First-principles data

Q: What does DD-RSH-CAM give for Ba$_{2}$NCl (space group R-3m)?
A: The calculated band-gap energy is 2.59 eV.

Task: estimate the HSE result for La$_{4}$Pt$_{3}$O$_{8}$ (space group I4/mmm) (on the lattice of La4Ni3O8).
Answer: calculated band-gap energy 0.00 eV